Computed values

compound	system	functional	remark	result
diamond (carbon)	H-Ge pair (H_i–Ge_C), spin state with total moment 1 μB for defect charge 0 and 0 μB for defect charge -1, metastable form of the defect at charge 0	r2SCAN	the pair isn't bound at some charges; such values missed their lab check	Franck–Condon energy EFC in final charge state 0, from the ground-state geometry of initial charge state -1 0.13 eV; Huang–Rhys S of the final charge state 0 after a vertical transition at the geometry of charge state -1 1.6; effective phonon frequency ħΩ for charge state 0 in the 0/-1 configuration coordinate diagram 78 meV; Franck–Condon energy EFC in final charge state -1, from the ground-state geometry of initial charge state 0 0.14 eV; Huang–Rhys S of the final charge state -1 after a vertical transition at the geometry of charge state 0 1.7; effective phonon frequency ħΩ for charge state -1 in the 0/-1 configuration coordinate diagram 81 meV
a shorted capacitor of polar (Pca21) Hf0.5Zr0.5O2 (001) between O-ended RuO2(100) electrodes	8 cation planes thick, ordered alloy, rutile RuO2 strained to fit the film, abrupt single-domain model, polarization counted from cubic fluorite, with 1 O removed for each outermost cation at its top interface, at the bottom electrode	LDA on r²SCAN+rVV10 geometries	the same calculation in r2SCAN+rVV10 missed its lab check; an electrode reconstructed; sensitive to spin; includes any change in the interface's bonding	change in electron Schottky barrier height on polarization reversal (P away from minus toward the electrode) 1.57 eV